When ScLa₂Zn₃ [P4/mmm] is calculated with PET-MAD-S 1.6 (machine-learned potential), the bulk modulus is 53 GPa.
We ran PET-OMAD-S (machine-learned potential) on ordered CaS₀.₂₅Se₀.₇₅ [P4/mmm] and found that its volume per atom is 24.5 Å³ per atom.
We ran HSE06 on pentacopper silicide (Cu₅Si) [P-62m] and found that its density of states within about 0.2 eV of the Fermi energy is 0.230 states/eV per atom.
When V₃AlC₂ [P6₃/mmc] is calculated with PBEsol, the density of states within about 0.4 eV of the Fermi energy is 0.497 states/eV per atom, the G_Hill is 163.5 GPa, the Hill-averaged Young's modulus is 390.2 GPa, the elastic tensor component C11 is 430.7 GPa, the elastic tensor component C12 is 90.10 GPa and the elastic tensor component C13 is 119.8 GPa.
When SrRuIrAs2 [I-4m2] (on the lattice of BaRuIrAs2) is calculated with PBEsol, the electrical resistivity at 300 K is 62.9 micro-ohm cm.
When Y2HfTi3Ir4 [C222] (-1.6% uniaxial strain along [100]) is calculated with HSE06, the volume per atom is 19.6 Å³ per atom.
We ran HSE06 on GeC2O4 [C2/c] and found that its theoretical energy gap is 4.05 eV.
We ran r2SCAN on FrAgF5 [C2/m] (+2% biaxial strain in the (010) plane) and found that its lowest ω_opt(Γ) (< 0 if imaginary) is 39.91 cm⁻¹.
We ran HSE06 on ordered LiNbSe₁.₅S₀.₅ [P3m1] (remark: without LO-TO splitting) and found that its highest Γ-point phonon frequency is 424 cm⁻¹.
When Au2Al2S3Se [C2] (on the lattice of Ag2Al2S3Se) is calculated with PBEsol, the theoretical Eg^dir is 1.820 eV.
We ran r2SCAN on ordered Sc₀.₅Ga₀.₅N [R-3m] (+1.6% uniaxial strain along [11-20]) and found that its c-axis lattice parameter is 14.85 Å, its density is 5.633 g/cm^3, its ⟨dNN⟩ is 2.135 Å, its shortest Ga–neighbor distance in the first coordination shell is 2.112 Å, its longest Ga–X distance (X = first-shell neighbor) is 2.187 Å and its mean ε_trans is -0.418 %.
When Y₃ZnCu₂ [P4/mmm] is calculated with PET-MAD-S 1.6 (machine-learned potential), the elastic tensor component C44 is 33.28 GPa, the VRH Poisson's ratio is 0.286, the polycrystalline longitudinal elastic wave velocity vl is 4.326 km s⁻¹, the transverse acoustic velocity vT in polycrystalline form is 2.369 km s⁻¹ and the Debye temperature derived from elastic moduli is 283.3 K.
We ran rigid-ion Morse (force field) on NiGeO₃ [R3c] (remark: not the ground state; without LO-TO splitting) and found that its highest Γ-point phonon frequency is 898 cm⁻¹.
When MgCrF₆ [R-3] is calculated with r2SCAN+rVV10, the net magnetic moment μ is 0.25 Bohr magnetons per atom.
When Al₃BN₂P₂ [P-4m2] is calculated with PBEsol, the theoretical energy gap is 0.24 eV.
We ran r2SCAN50 on Rb4AlGa3Si2Ge2 [Imm2] (+0.8% uniaxial strain along [001]) (remark: doubtful: the k-mesh, or the interpolation on it, may be too coarse) and found that its theoretical energy gap is 2.25 eV.
When CaMgAsCl [R-3m] (at 1.5 GPa) is calculated with HSE06+D3, the volume per atom is 23.5 Å³ per atom.
When lanthanum tungsten nitride (LaWN₃) [Cmcm] is calculated with PBEsol, the volume per atom is 14.9 Å³ per atom.
When ordered PdIn₀.₅Al₀.₅ [Fm-3m] is calculated with PBEsol (remark: doubtful: two programs disagree under PBEsol), the electron-phonon mass enhancement parameter λ is 0.622.
When MoCo [Pmma] is calculated with MACE-MPA-0 (machine-learned potential) (remark: without LO-TO splitting), the highest Γ-point phonon frequency is 208 cm⁻¹.
We ran HSE06+BSE on KZrF5 [Immm] and found that its lowest direct exciton binding energy is 3.661 eV, its lowest optically allowed excitonic transition energy is 6.809 eV and its n(589 nm) with excitonic effects is 1.449.
We ran MS2 on ordered Mg₀.₅Zn₀.₅S [P3m1] (at 2 GPa) and found that its theoretical Eg^dir is 3.014 eV.
We ran HSE06 on Al5N2PAs2 [R3m] (at 2 GPa) and found that its theoretical energy gap is 0.00 eV.
We ran HISS on Al₂B₃As₃Sb₂ [Imm2] (at 8 GPa) and found that its volume per atom is 17.5 Å³ per atom.
When K₂CdSnS₄ [I-42m] (at 6 GPa) is calculated with r2SCAN, the theoretical Eg^dir is 2.884 eV.
We ran PBEsol on magnesium aluminate spinel (-1% uniaxial strain along [110]) and found that its low-frequency dielectric constant is 8.3. In experiments on unstrained MgAl2O4 (spinel, Fd-3m), the static permittivity is 8 (ceramic).
When Ti₂Rh [I4/mmm] is calculated with rMS-RPBEl, the theoretical energy gap is 0.00 eV. When Ti2Rh (phase not stated) is measured, the band gap is 0 eV (a metal, no gap).
We ran HSEsol on In₂PdNi [P4/mmm] (+4.5% shear strain between [001] and [100]) and found that its lowest ω_opt(Γ) (< 0 if imaginary) is 57.12 cm⁻¹.
When BaCu₂Ni [R3m] is calculated with PBEsol, the direction-averaged ρλ is 13.04 10⁻¹⁶ Ω m², the ρ0λ within the basal plane is 10.07 10⁻¹⁶ Ω m², the bulk resistivity × MFP, c direction is 31.82 10⁻¹⁶ Ω m² and the VRH Poisson's ratio is 0.330.
We ran LDA on CdHg2SeTe2 [I-4m2] and found that its G_Hill is 14.29 GPa, its Hill-averaged Young's modulus is 39.05 GPa, its elastic tensor component C11 is 74.37 GPa, its elastic tensor component C12 is 30.64 GPa, its elastic tensor component C13 is 43.03 GPa and its elastic tensor component C33 is 58.02 GPa.
We ran SevenNet-l3i5 (machine-learned potential) on PrSeF [P4/nmm] and found that its elastic tensor component C44 is 38.06 GPa, its VRH Poisson's ratio is 0.315, its polycrystalline longitudinal elastic wave velocity vl is 4.661 km s⁻¹, its transverse acoustic velocity vT in polycrystalline form is 2.421 km s⁻¹ and its Debye temperature derived from elastic moduli is 295.9 K.
When AgIn [Cmcm] is calculated with PET-OMAD-S (machine-learned potential), the volume per atom is 20.3 Å³ per atom.